One impact of a neutral 35 eV Ar atom on bare TiN(100) slab (θ = 0°, impact point 0.1 Å from the topmost atom, N, trajectory 0.10 Å from top-level N and 0.10 Å from Ti lying 2.2 Å beneath the top, T = 0 K, depth measured downward from the host's top atom, negative above it) was studied in r2SCAN molecular dynamics (remark: one trajectory, not a mean), where its projectile depth at 37.2 fs equals -0.35 Å, its projectile depth at 63.5 fs equals -0.72 Å, its projectile depth at 100.1 fs equals -1.92 Å, its projectile depth at 113.6 fs equals -2.57 Å, its projectile depth at 124.9 fs equals -3.22 Å and its projectile depth at 146.8 fs equals -4.49 Å. Within r2SCAN molecular dynamics, one impact of a neutral 35 eV Ar atom on bare Si(100), with buckled dimers (p(2×2)) (incident along the normal, aimed at a point 0.1 Å from the middle of the widest gap between the top atoms, on a line that passes 2.00 Å from Si 1.4 Å below the top and 0.10 Å from Si 2.7 Å below the top, slab at 0 K, depths below the host's highest atom, negative above it) (remark: the slab is thin for this impact; one trajectory, not a mean) is found to have a projectile depth at 31.1 fs of 1.43 Å, a projectile depth at 38.8 fs of 1.74 Å, a projectile depth at 201.2 fs of 3.36 Å, a projectile depth at 369.2 fs of 1.96 Å, a projectile depth at 528.2 fs of -0.25 Å and a projectile depth at 651.2 fs of -2.76 Å. One impact of a neutral 25 eV Ar atom on β-phase Si3N4(0001) with NH2 at 6.0 and NH at 6.0 per nm², following replacement of 4.0 NH2 per nm² with F (along the surface normal, aiming point 0.1 Å from the uppermost Si atom, trajectory missing H 0.8 Å above the top by 0.54 Å and N at the top by 0.95 Å, 0 K slab, depth d > 0 below the host's highest atom, d < 0 above it) was studied in r2SCAN molecular dynamics (remark: one trajectory, not a mean), where its projectile depth at 45.4 fs equals -0.04 Å, its projectile depth at 46.9 fs equals 0.00 Å, its projectile depth at 86.9 fs equals -0.51 Å, its projectile depth at 102.6 fs equals -1.06 Å, its projectile depth at 117 fs equals -1.61 Å and its projectile depth at 144 fs equals -2.68 Å. One impact of a neutral 25 eV Ar atom on α-quartz SiO2(0001) with 9.7 geminal silanols per nm², after 6.3 exchanges per nm² of OH for Cl (incident along the normal, aimed at a point 0.1 Å from the highest Si atom, on a line that passes 1.97 Å from Cl 2.7 Å above the top and 1.32 Å from H 1.7 Å above the top, slab at 0 K, depths below the host's highest atom, negative above it) was studied in r2SCAN molecular dynamics (remark: one trajectory, not a mean), where its projectile depth at 1.2 fs equals -5.85 Å, its projectile depth at 7.1 fs equals -5.20 Å, its projectile depth at 13 fs equals -4.55 Å, its projectile depth at 19 fs equals -3.91 Å, its projectile depth at 25.1 fs equals -3.28 Å and its projectile depth at 31.4 fs equals -2.65 Å.